r2SCAN+rVV10 gives the ligand transfer F* + AlCl(CH3)2 → CH3* + AlFCl(CH3), which hands CH3 to the added Zn atom (originally bonded to 5 F) on ZnF2(110) surface with one added formula unit of ZnF2 (surface area of 1.65 nm² per cell) (remark: this method missed its lab check on barriers; a higher saddle may lie on the way; a surface atom is also pulled from its site) a forward activation barrier starting from the adsorbed reactant of 0.42 eV, a saddle-point energy relative to the separated reactants of -2.00 eV and a transition-state energy relative to the adsorbed products of 0.76 eV.
r2SCAN + harmonic transition-state theory predicts that migration of the helium interstitial in TiAlN2 (I41/amd, No. 141) (least favorable direction for diffusion, contained in the (001) plane) (remark: not checked against measurements; most of the impurity would be trapped at vacancies, so a measured diffusivity would be lower) has a log10 of the diffusion coefficient in m²/s at 100 °C of -11.5, a log10 of the diffusion coefficient in m²/s at 400 °C of -9.4, a log10 of the diffusion coefficient in m²/s at 800 °C of -8.5, an apparent activation energy of the diffusion coefficient at 400 °C of 0.33 eV and a log10 of the diffusion pre-exponential factor D_0 (m²/s) at 400 °C of -6.9.
r2SCAN+rVV10//rev-vdW-DF2 predicts that Al(CH3)2Cl* dissociation to Al(CH3)Cl* and CH3* on the Al-terminated Al3Ti(110) surface at a precoverage of 15.0 F nm⁻² (in-plane cell area 1.4 nm²) (remark: the same calculation in rev-vdW-DF2 missed its lab check on clean surfaces' barriers; the layer has a lower arrangement that the search missed; the barrier may be too high, as the path starts above the reactants' lowest state; the surface itself rearranges; the layer rearranges into a higher form than its reference, and a lower one may exist; may include a further rebuilding of the surface) has an E_TS relative to the gas-phase reactant of 0.27 eV.
r2SCAN+rVV10 predicts that an O vacancy near the interface of amorphous SiO2 on monolayer MoS2 (3.2 Å into the amorphous SiO2 from interface 1, total charge 0, reaction: Si-Si + H2O → Si-OH + H-Si) (remark: one path at one site in one model; an end point may not be fully relaxed; may include a change elsewhere in the stack; the reactants have a lower arrangement; not checked against measurements) has an energy barrier from the initial state to the transition state of 1.04 eV and a reaction energy ΔE_r (E_FS − E_IS) of -1.41 eV.
rev-vdW-DF2 gives CH3 adsorbed on an Al/Ni-terminated NiAl(110) slab already carrying 2.4 dmap per nm² (1.64 nm² cell, dmap: 1-dimethylamino-2-propoxide) (remark: the layer rearranges into a lower form than its reference) a shortest interfacial C–Al bond, adsorbate C to surface Al of 2.06 Å, a shortest interfacial C–Ni bond, adsorbate C to surface Ni of 2.21 Å and a longest C-H bond length in the adsorbate of 1.13 Å.
HSE predicts that the magnesium-beryllium pair (Mg_Al–Be_Al) in 2H-AlN (ground-state configuration in each charge state) (remark: the pair may not be bound; not checked against measurements) has an E_f(strained) − E_f(unstrained) for q = -2 at E_F = E_VBM, hydrostatic ΔV/V_0 = -1.5% of 25 meV, an E_f(strained) − E_f(unstrained) for q = -2 at E_F = E_VBM, hydrostatic ΔV/V_0 = +1.5% of -34 meV, a ΔE_form (-2% biaxial strain, (001) plane, q = -2, E_F at VBM) of 434 meV, a ΔE_form (+2% biaxial strain, (001) plane, q = -2, E_F at VBM) of -524 meV, a formation enthalpy change of the defect in charge state -2 with uniaxial loading along [100] to -1% strain, preferred orientation, Fermi energy at the valence-band edge of 87 meV and a formation enthalpy change of the defect in charge state -2 with uniaxial loading along [100] to +1% strain, preferred orientation, Fermi energy at the valence-band edge of -97 meV.
HSE predicts that the niobium-fluorine pair (Nb_Zr–F_O) in monoclinic ZrO2 (P21/c, No. 14) (charge +1, spin 1/2, on the O site with 3 Zr at a mean 2.09 Å, about C1 symmetry, nucleus: F with 2 Zr at 2.15 to 2.28 Å and 1 Nb at 2.23 Å, part of the defect, 2.23 Å from the atom with the most spin) has an integrated spin magnetization in the atom's Voronoi volume of 0.033 electrons and a site-projected net spin of p character (PAW sphere) of 0.006 electrons.
HSE06-D3(BJ)//r2SCAN+rVV10 gives the reaction NH2* + H2S → SH* + NH3 (surface group's replacement) on amorphous Si3N4 with 4.3 NH2 and 4.3 NH per nm² (in-plane supercell area of 1.16 nm²) (remark: not checked against measurements; its edge-sharing tetrahedra may be unusually reactive; one patch of a glass that a learned potential made) an E(separated products) − E(separated reactants) of -0.15 eV.